Calculated properties

| compound | case | functional | remark | Bader charge of the reacting P atom at the transition state [e] | Bader charge of the reacting In atom at the transition state [e] | Bader charge of the reacting Bi atom at the transition state [e] | Bader charge of the reacting C atom at the transition state [e] |
|---|---|---|---|---|---|---|---|
| clean (110) surface of InP | reaction Bi(CH3)3(g) → Bi(CH3)2* + CH3* (dissociative adsorption; Bi(CH3)2 goes to the P atom and CH3 to the In atom) at two bonded surface atoms (bare In and bare P), 1.47 nm² cell | r2SCAN+rVV10 | charges from the smooth valence density | -0.92 | 0.95 | 1.11 | -0.41 |